Computed values

A chlorine-for-oxygen substitution (next to 1 Cd and 3 Sn) in CdSn2O3 (No. 12) (site fraction 1/18) was studied in PBE+D3(BJ), where its energy of substitution equals 1.8 eV.
A boron-for-silicon substitution (site 4 of 6) in GeSi11 (No. 1) (site fraction 1/33) was studied in AM05 (remark: doubtful: it includes the strain energy of another functional's geometry), where its energy of substitution equals 0.7 eV.
Within MACE-MPA-0+D3(BJ) (machine-learned potential), a phosphorus-for-oxygen substitution (next to 1 Ti) in ordered Hf0.5Ti0.5O2 (No. 11) (site fraction 1/32) is found to have an energy of substitution of 6.8 eV.
A silicon-for-gallium substitution in Al2InGa3Sb6 (No. 157) (site fraction 1/9) was studied in MACE-MPA-0 (machine-learned potential), where its energy of substitution equals 1.0 eV.
A tin-for-bismuth substitution in BiRuO3 (No. 161) (site fraction 1/6) was studied in DFT-r2SCAN (remark: doubtful: it includes the strain energy of another functional's geometry), where its energy of substitution equals -0.3 eV.
A tin-for-bismuth substitution (site 2 of 2) in Pb2Bi2Te5 (No. 8) (site fraction 1/8) was studied in DFT-r2SCAN, where its energy of substitution equals 0.3 eV.
Within PBE+D4, a fluorine-for-oxygen substitution (next to 2 Ga) in InGaO3 (No. 155) (site fraction 1/24) (remark: doubtful: it includes the strain energy of another functional's geometry) is found to have an energy of substitution of 0.1 eV.
Within rev-vdW-DF2, a lanthanum-for-zirconium substitution in Zr2TiSe6 (No. 12) (site fraction 1/6) is found to have an energy of substitution of 0.4 eV.
An aluminum-for-molybdenum substitution in ordered W0.5Mo0.5OS (No. 187) (at a (0001) biaxial strain of -1% (ordered structure's axes), site fraction 1/4) was studied in DFT-r2SCAN (remark: doubtful: it includes the strain energy of another functional's geometry), where its energy of substitution equals 1.1 eV.
Within DFT-PBEsol, a lead-for-indium substitution in Y3In2N5 (No. 166) (site fraction 1/6) (remark: doubtful: it includes the strain energy of another functional's geometry) is found to have an energy of substitution of 2.1 eV.
Within DFT-PBE, a phosphorus-for-selenium substitution in HgSe (No. 154) (site fraction 1/12) is found to have an energy of substitution of 1.6 eV.
An indium-for-tin substitution (12-fold site) in La3Co4Sn13 (No. 223) (site fraction 1/26) was studied in DFT-PBEsol, where its energy of substitution equals 0.1 eV.
Within r2SCAN+SOC, a selenium-for-antimony substitution in ordered InP0.5Sb0.5 (No. 160) (site fraction 1/7) (remark: doubtful: it includes the strain energy of another functional's geometry) is found to have an energy of substitution of -0.5 eV.
A germanium-for-aluminum substitution in Ti4AlC2Sb (No. 187) (site fraction 1/4) was studied in PET-OMat-S (machine-learned potential), where its energy of substitution equals -0.5 eV.
Within DFT-PBE, F substituting for O (next to 1 Ta) in YScTa2O8 (P2) (1 in 16) is found to have an energy of substitution of 1.1 eV.
Within PET-OMAD-S+D3(BJ) (machine-learned potential), Ge substituting for Ga in InGaS2 (R3m) (1 in 7) is found to have an energy of substitution of 1.3 eV.
An aluminum-for-indium substitution in Pt5InP (No. 123) (site fraction 1/4) was studied in DFT-PBEsol (remark: doubtful: it includes the strain energy of another functional's geometry), where its energy of substitution equals -1.3 eV.
Within SevenNet-l3i5 (machine-learned potential), a lead-for-mercury substitution (8-fold site) in Li4MgHg2Ge (No. 160) (site fraction 1/8) is found to have an energy of substitution of 0.3 eV.
A substitutional titanium atom in α-Cr (site fraction 1/32) was studied in SCAN (remark: doubtful: it includes the strain energy of another functional's geometry), where its energy of substitution equals 0.0 eV.
Within PET-OMAD-S (machine-learned potential), a phosphorus-for-tin substitution (10-fold site) in Au2CdHfSn2 (No. 160) (site fraction 1/8) is found to have an energy of substitution of 0.8 eV.
An oxygen-for-nitrogen substitution (site 3 of 5) in B6N5P (No. 8) (site fraction 1/15) was studied in MACE-MPA-0 (machine-learned potential), where its energy of substitution equals -0.9 eV.
A molybdenum-for-niobium substitution in NbSi2 (No. 151) (site fraction 1/9) was studied in PET-OMat-S (machine-learned potential), where its energy of substitution equals 0.3 eV.
A magnesium-for-silver substitution (next to 3 Br and 3 Cl) in Ag3ClBr2 (No. 164) (site fraction 1/12) was studied in revPBE+D3(BJ) (remark: doubtful: it includes the strain energy of another functional's geometry), where its energy of substitution equals -1.5 eV.
A phosphorus-for-nitrogen substitution (site 1 of 2) in Ta3CN2 (No. 8) (site fraction 1/12) was studied in SevenNet-l3i5 (machine-learned potential), where its energy of substitution equals 2.7 eV.
Cd substituting for In in InAs (R-3m) (under +0.8% of biaxial strain in the (111) plane, 1 in 16) was studied in DFT-PBEsol, where its energy of substitution equals 0.4 eV.
Within DFT-PBEsol, a chlorine-for-nitrogen substitution in rock-salt TiN (site fraction 1/16) is found to have an energy of substitution of 4.0 eV.
Within MACE-MPA-0 (machine-learned potential), an antimony-for-bismuth substitution (site 2 of 2) in GeBi2Te4 (No. 160) (site fraction 1/8) (remark: doubtful: it includes the strain energy of another functional's geometry) is found to have an energy of substitution of 0.3 eV.
A manganese-for-zinc substitution in Cd2ZnS3 (No. 156) (site fraction 1/4) was studied in PET-OMat-S+D3(BJ) (machine-learned potential), where its energy of substitution equals 0.3 eV.
Within DFT-r2SCAN, a bismuth-for-tin substitution (next to 4 Ge) in ordered Sn0.5Ge0.25Si0.25 (No. 156) (site fraction 1/16) is found to have an energy of substitution of 0.9 eV.
A niobium-for-zirconium substitution in ZrTi2N3 (No. 12) (site fraction 1/5) was studied in vdW-DF-cx (remark: doubtful: it includes the strain energy of another functional's geometry), where its energy of substitution equals 1.2 eV.
Within PET-OMAD-S (machine-learned potential), an antimony-for-tin substitution (next to 4 Si) in ordered Sn0.2Ge0.2Si0.6 (No. 8) (site fraction 1/6) is found to have an energy of substitution of 0.4 eV.
Within DFT (LDA), a rubidium-for-cesium substitution in CsCd4As3 (No. 123) (site fraction 1/4) is found to have an energy of substitution of 0.2 eV.